First-principles data

With PET-OMat-S (machine-learned potential), we obtain for the SnGe₃Se₂Te₂ (010) surface in Cm (8.2 Å thick layer) a surface energy γ of 0.19 J/m^2. Calculations on Si3Ge3N8 in Pm with hybrid DFT (HSE06) yield a theoretical bandgap of 4.83 eV. Calculations on SrPbCl₄ in R-3m with PET-OMAD-S (machine-learned potential) yield an E_form of -1.87 eV/atom. With r2SCAN+rVV10, we obtain for the (100) surface of PbSn4SeTe4 in I4mm (9.0 Å film) a theoretical bandgap of 0.70 eV. Calculations on a 2D form of 4H-SnS₂ (1 monolayer) with r2SCAN+D3(BJ) yield a VBM depth below vacuum of 7.09 eV. In experiments on SnS2 (P-3m1), the ionisation energy is 6.54 eV. Calculations on a neutral Ti vacancy in delta-TiH2 in Fm-3m (48-atom cell, H-rich) with DFT (PBE) (remark: doubtful: it includes the strain energy of another functional's geometry) yield a formation energy E_f of 0.63 eV. With DFT (PBEsol), we obtain for the LaSi₂TaO₈ (100) surface in I-4m2 (3.4 Å thick layer) a theoretical minimum vertical band gap of 1.784 eV. Calculations on BiSbI₆ in R3 with HSE06@PBE yield a theoretical bandgap of 2.73 eV. Calculations on neutral Sc on the La site (Sc_La) in LaScSb in I4/mmm (calculated in a cell of 30 atoms) with DFT (PBEsol) yield a mean outward relaxation of the nearest neighbours around the defect of -0.079 angstrom and a largest displacement of a host atom of 0.104 angstrom. Calculations on the TaW₂ (001) surface in Fmmm (6.8 Å thick layer) with DFT (PBEsol) yield a mean nearest-neighbour (NN) spacing of 2.738 angstrom, a geometric slab thickness excluding atomic radii of 4.458 angstrom and a closest atom–atom distance of 2.738 angstrom. With HSE06@PBE, we obtain for the CdZnSe₂ (11-20) surface in P3m1 (8.3 Å thick layer) an electron affinity χ of 3.84 eV. With TPSS, we obtain for the (110) surface of Li3Sb in Fm-3m (18.5 Å film) a VBM depth below vacuum of 3.92 eV. In the lab, Li3Sb (α, Na3As type, P63/mmc) shows an ionisation energy of 3.9 eV (photoemissive threshold). Calculations on a 2D form of Bi₃SbTe₆ in Pm (number of layers: 2) with revPBE+D3 yield an electron affinity χ of 4.00 eV. With DFT (PBE), we obtain for the (0001) surface of layered hexagonal AlN in P63/mmc (12.6 Å film) a mean nearest-neighbour (NN) spacing of 1.913 angstrom, a geometric slab thickness excluding atomic radii of 10.55 angstrom and a closest atom–atom distance of 1.912 angstrom. With DFT (PBE), we obtain for Ge-site P (P_Ge) in SnGeSi₆ in P-42m (on 1 of 4 sublattice sites) an a of 5.610 angstrom, a lattice constant c of 5.673 angstrom, a mean distance between the dopant and its 4 nearest neighbours of 2.376 angstrom and a volume change per atom of -1.121 %. Calculations on Ga₃AlP₄ in Amm2 with DFT (PBEsol) yield a mean high-frequency relative permittivity of 10.04 and a direction-averaged n(0) of 3.169. With DFT (PBE), we obtain for K₃NaCu₄Mo₄N₈ in I-4m2 a volume of 16.5 Å³/atom. Calculations on Ge substituting for Al (site 1 of 2) in Ga3AlAs4 in Cm (1 in 4) with DFT-LDA yield a theoretical largest energy gap near the Fermi level of 0.276 eV and a theoretical occupied-unoccupied gap of 0.000 eV. In the lab, Ga0.75Al0.25As (alloy, F-43m) shows a band gap of 1.81 eV (film, 300 K, direct, reflectivity). Calculations on a 2D form of NbSeTe in P-3m1 (number of layers: 2) with PBE+rVV10L yield a work function φ of 5.03 eV. Calculations on NaTaO₃ in R-3c with HSE06@PBE yield a theoretical bandgap of 4.60 eV. When NaTaO3 (phase not stated) is measured, the band gap is 4.0 eV (powder, NiO-loaded photocatalyst). With DFT (PBEsol), we obtain for the Al₄N₃F₃ (100) surface in C2 (8.1 Å thick layer) a VBM depth below vacuum of 4.80 eV. With DFT (PBE), we obtain for HfZr4N5 in I4/m an a of 7.252 angstrom and a lattice constant c of 4.580 angstrom. With DFT (r2SCAN), we obtain for Sc₃Al₂N₅ in C2/m a theoretical bandgap of 0.98 eV. With DFT (PBE), we obtain for Cu-site Ga (Ga_Cu) in Cu₃Pt in Pm-3m (on 1 of 24 sublattice sites) a substitution energy E_sub of -1.20 eV.